[optB88-vdW//r2SCAN+rVV10] a-SiO2 with an OH site density of 4.1 sites/nm², reaction [C4H12NSi]* + Mo(MeCp)(CO)2(NO) → [C4H12NSi]Mo(MeCp)(CO)(NO)* + CO (Mo(MeCp)(CO)2(NO) = dicarbonyl(methylcyclopentadienyl)(nitrosyl)molybdenum) at a full inhibitor layer of bis(dimethylamino)dimethylsilane (bound by SiMe2(NMe2)2 + H* → SiC4H12N* + C2H7N; 2.1 per nm²), 1.45 nm² cell (remark: not checked against measurements; an unconfirmed saddle; one patch of a glass that a learned potential made; the slab has a lower form): apparent activation energy relative to the separated reactants = 0.95 eV, transition-state energy relative to the adsorbed state = 1.96 eV
[optB88-vdW//r2SCAN+rVV10] amorphous HfO2 with 6.7 OH per nm², reaction O-H* + Hf(OiPr)4 → O-Hf(OiPr)3* + iPrOH (Hf(OiPr)4 = tetraisopropoxohafnium) at a full inhibitor layer of (dimethylamino)trimethylsilane (bound by SiMe3(NMe2) + H* → SiC3H9* + C2H7N; 2.5 per nm²), 1.19 nm² cell (remark: not checked against measurements; a surface atom is drawn up, over an unknown barrier; one patch of a glass that a learned potential made; the top may be a constrained point on the way into the layer): apparent activation energy relative to the separated reactants = -0.25 eV, inhibitor-induced shift in transition-state energy (inhibited minus uninhibited surface, each at its best site) = 2.34 eV
[r2SCAN+rVV10] bare Ru(0001), reaction Ru(EtCp)2 → C14H17Ru* + H* (by C-H scission; Ru(EtCp)2 = bis(ethylcyclopentadienyl)ruthenium) at a full inhibitor layer of (3-aminopropyl)triethoxysilane (bound by APTES → SiC9H22NO3* + ½ H2; 1.3 per nm²), 1.57 nm² cell (remark: not checked against measurements; the inhibitors move aside, over an unknown barrier): apparent activation energy relative to the separated reactants = -0.17 eV, transition-state energy relative to the adsorbed state = 0.81 eV, inhibitor-induced shift in transition-state energy (inhibited minus uninhibited surface, each at its best site) = 2.12 eV, final-state energy with products adsorbed, relative to reactants at infinite separation = -1.15 eV
[optB88-vdW//r2SCAN+rVV10] bare W(110), reaction Hf(NMe2)4 → C8H23HfN4* + H* (by C-H scission; Hf(NMe2)4 = tetrakis(dimethylamido)hafnium) at a full inhibitor layer of (dimethylamino)dimethyl(3,3,3-trifluoropropyl)silane (bound by SiMe2(C2H4CF3)(NMe2) → SiC6H13NF3* + CH3*; 1.3 per nm²), 1.48 nm² cell (remark: not checked against measurements; an unconfirmed saddle; the inhibitors move aside, over an unknown barrier): apparent activation energy relative to the separated reactants = -0.70 eV, transition-state energy relative to the adsorbed state = 0.69 eV, inhibitor-induced shift in transition-state energy (inhibited minus uninhibited surface, each at its best site) = 2.23 eV
[r2SCAN+rVV10] clean (111) facet of Cu, reaction RuO4 → RuO3* + O* at a full inhibitor layer of butyltrihydroxysilane (bound by Si(nBu)(OH)3 → SiC4H11O3* + ½ H2; 5.4 per nm²), less one molecule per cell,, 1.48 nm² cell (remark: not checked against measurements; the inhibitors move aside, over an unknown barrier; the reference layer relaxed to a lower form; the top may be a constrained point on the way into the layer): apparent activation energy relative to the separated reactants = -0.63 eV, inhibitor-induced shift in transition-state energy (inhibited minus uninhibited surface, each at its best site) = 2.18 eV
[optB88-vdW//r2SCAN+rVV10] amorphous Si3N4 with 4.3 NH2 and 4.3 NH per nm², reaction [C2H5S2]* + Ru(tmm)(CO)3 → [C2H5S2]Ru(tmm)(CO)2* + CO (Ru(tmm)(CO)3 = tricarbonyl(trimethylenemethane)ruthenium) at a full inhibitor layer of 1,2-ethanedithiol (bound by ethanedithiol + NH2* → C2H5S2* + NH3; 3.4 per nm²), less one molecule per cell,, 1.16 nm² cell (remark: not checked against measurements; an unconfirmed saddle; its edge-sharing tetrahedra may be unusually reactive; one patch of a glass that a learned potential made; the reference layer relaxed to a lower form; the slab has a lower form): apparent activation energy relative to the separated reactants = 0.93 eV
[rev-vdW-DF2//r2SCAN+rVV10] clean (100)-oriented TiN surface, reaction Ru(tmm)(CO)3 → Ru(tmm)(CO)2* + CO* (Ru(tmm)(CO)3 = tricarbonyl(trimethylenemethane)ruthenium) at a full inhibitor layer of isopropanol (bound by iPrOH → C3H7O* + ½ H2; 5.0 per nm²), less one molecule per cell,, 1.78 nm² cell (remark: not checked against measurements; from a constrained structure, not a true saddle; the top may be a constrained point on the way into the layer): apparent activation energy relative to the separated reactants = 1.08 eV, inhibitor-induced shift in transition-state energy (inhibited minus uninhibited surface, each at its best site) = 1.38 eV
[r2SCAN+rVV10] bare Mo(110), reaction [C8H17O3P]H* + MoO2Cl2 → [C8H17O3P]MoOCl2(OH)* at a full inhibitor layer of octylphosphonic acid (bound by OctPO3H2 → PC8H18O3* + ½ H2; 5.9 per nm²), less one molecule per cell,, 1.54 nm² cell (remark: not checked against measurements; an unconfirmed saddle; other bonds change too; the reference layer relaxed to a lower form): apparent activation energy relative to the separated reactants = -0.16 eV, transition-state energy relative to the adsorbed state = 0.71 eV
[HSE06-D3(BJ)//r2SCAN+rVV10] amorphous Si2N2O with 1.7 NH2, 3.4 OH and 3.4 NH per nm², reaction N-H* + Ru(EtCp)2 → N-Ru(EtCp)* + EtCpH (Ru(EtCp)2 = bis(ethylcyclopentadienyl)ruthenium) at a full inhibitor layer of (dimethylamino)trimethylsilane (bound by SiMe3(NMe2) + H* → SiC3H9* + C2H7N; 2.5 per nm²), less one molecule per cell,, 1.18 nm² cell (remark: not checked against measurements; its edge-sharing tetrahedra may be unusually reactive; one patch of a glass that a learned potential made; the slab has a lower form): apparent activation energy relative to the separated reactants = 2.25 eV, transition-state energy relative to the adsorbed state = 3.06 eV, inhibitor-induced shift in transition-state energy (inhibited minus uninhibited surface, each at its best site) = 0.85 eV, final-state energy with products adsorbed, relative to reactants at infinite separation = 1.85 eV, ΔE_rxn (separated reactants → separated products) = 2.54 eV
[optB88-vdW//r2SCAN+rVV10] disordered RuO2 layer on Ru(0001), with 3.8 OH per nm² (a model of ruthenium's native oxide), reaction [C6H6N]* + MoCl5 → Cl* + [C6H6N]MoCl4 at a full inhibitor layer of aniline (bound by aniline + OH* → C6H6N* + H2O; 3.8 per nm²), 1.57 nm² cell (remark: not checked against measurements; a structure isn't fully relaxed; from a constrained structure, not a true saddle; its electronic state is in doubt; one patch of a glass that a learned potential made): apparent activation energy relative to the separated reactants = 0.05 eV